DFT results

TiV$_{5}$Mo$_{6}$ [#71] by r²SCAN → stiffness matrix element C$_{11}$ 284 GPa, stiffness matrix element C$_{12}$ 161 GPa, stiffness matrix element C$_{13}$ 229 GPa, stiffness matrix element C$_{22}$ 352 GPa, stiffness matrix element C$_{23}$ 161 GPa, stiffness matrix element C$_{33}$ 285 GPa
Y5Co2 [C2/c] by r²SCAN → stiffness matrix element C$_{44}$ 28.0 GPa, stiffness matrix element C$_{55}$ 25.0 GPa, stiffness matrix element C$_{66}$ 10.4 GPa, stiffness matrix element C$_{15}$ 4.0 GPa, stiffness matrix element C$_{25}$ -1.4 GPa, stiffness matrix element C$_{35}$ 0.3 GPa
α-V$_{2}$C by r²SCAN → stiffness matrix element C$_{44}$ 123 GPa, stiffness matrix element C$_{55}$ 129 GPa, stiffness matrix element C$_{66}$ 139 GPa
Ca3SnTe4 [Cmmm] by r2SCAN+rVV10 → stiffness matrix element C$_{11}$ 77.0 GPa, stiffness matrix element C$_{12}$ 12.7 GPa, stiffness matrix element C$_{13}$ 39.4 GPa, stiffness matrix element C$_{22}$ 103 GPa, stiffness matrix element C$_{23}$ 12.4 GPa, stiffness matrix element C$_{33}$ 75.1 GPa
Pd$_{8}$Si$_{2}$As [#12] by r²SCAN → stiffness matrix element C$_{11}$ 206 GPa, stiffness matrix element C$_{12}$ 141 GPa, stiffness matrix element C$_{13}$ 134 GPa, stiffness matrix element C$_{22}$ 239 GPa, stiffness matrix element C$_{23}$ 175 GPa, stiffness matrix element C$_{33}$ 206 GPa
Ni$_{3}$Zn$_{2}$Ge [#164] by r²SCAN → stiffness matrix element C$_{11}$ 283 GPa, stiffness matrix element C$_{12}$ 140 GPa, stiffness matrix element C$_{13}$ 101 GPa, stiffness matrix element C$_{33}$ 310 GPa, stiffness matrix element C$_{44}$ 39.5 GPa, stiffness matrix element C$_{14}$ 43.1 GPa
SrRhCu [#74] by r²SCAN → stiffness matrix element C$_{44}$ 37.3 GPa, stiffness matrix element C$_{55}$ 46.2 GPa, stiffness matrix element C$_{66}$ 27.7 GPa
NaMg$_{3}$(HPO$_{4}$)$_{2}$(PO$_{4}$) [#15] by r²SCAN → stiffness matrix element C$_{11}$ 173 GPa, stiffness matrix element C$_{12}$ 48.7 GPa, stiffness matrix element C$_{13}$ 65.1 GPa, stiffness matrix element C$_{22}$ 217 GPa, stiffness matrix element C$_{23}$ 66.0 GPa, stiffness matrix element C$_{33}$ 208 GPa
Hg(NH$_{2}$)Cl [#51] by r2SCAN+rVV10 → stiffness matrix element C$_{11}$ 77.8 GPa, stiffness matrix element C$_{12}$ 26.3 GPa, stiffness matrix element C$_{13}$ 24.1 GPa, stiffness matrix element C$_{22}$ 47.2 GPa, stiffness matrix element C$_{23}$ 35.9 GPa, stiffness matrix element C$_{33}$ 45.0 GPa
LaCo3O6 [C2/m] by r2SCAN+U → stiffness matrix element C$_{44}$ 51.8 GPa, stiffness matrix element C$_{55}$ 54.0 GPa, stiffness matrix element C$_{66}$ 120 GPa, stiffness matrix element C$_{15}$ -25.2 GPa, stiffness matrix element C$_{25}$ 27.5 GPa, stiffness matrix element C$_{35}$ 1.8 GPa
CaMg5 [Cmmm] by r²SCAN → stiffness matrix element C$_{44}$ 25.6 GPa, stiffness matrix element C$_{55}$ 21.7 GPa, stiffness matrix element C$_{66}$ 35.6 GPa
PtCOCl2 [P42/m] by r2SCAN+rVV10 (remark: elastically unstable) → stiffness matrix element C$_{11}$ 28.3 GPa, stiffness matrix element C$_{12}$ 4.1 GPa, stiffness matrix element C$_{13}$ 5.3 GPa, stiffness matrix element C$_{33}$ 18.2 GPa, stiffness matrix element C$_{44}$ -2.8 GPa, stiffness matrix element C$_{66}$ 7.2 GPa